Computed values

When a surface Mo atom (bonded to 2 O and 10 Mo, and to Cl of the adsorbate; 1.1 Å below the adsorbate-free surface's top heavy atom) beside adsorbed atomic Cl on Mo(110)-(2×1)-O (θ = 1/2, 3-fold hollow sites) (coverage 0.89 × 10¹⁴ cm⁻²) is calculated with r2SCAN ΔSCF on r2SCAN+rVV10 geometries, the core-level Mo 3d5/2 binding energy (from the Fermi level, calibrated to one measured line) is 228.36 eV, the core-level Mo 3d5/2 binding-energy shift (relative to the substrate's own line) is 0.46 eV, the initial-state part of the Mo 3d5/2 shift (relative to the substrate's own line) is 0.57 eV and the final-state (screening) part of the Mo 3d5/2 shift (relative to the substrate's own line) is -0.11 eV.